First-principles data

Q: What does MACE-MPA-0 (machine-learned potential) give for HfZrSbN [P-6m2, no. 187]?
A: The Hill-averaged shear modulus G<sub>H</sub> is 67.36 GPa, the Hill-averaged Young's modulus is 178.9 GPa, the C<sub>11</sub> is 230.6 GPa, the C<sub>12</sub> is 123.7 GPa, the C<sub>13</sub> is 146.5 GPa and the C<sub>33</sub> is 276.2 GPa.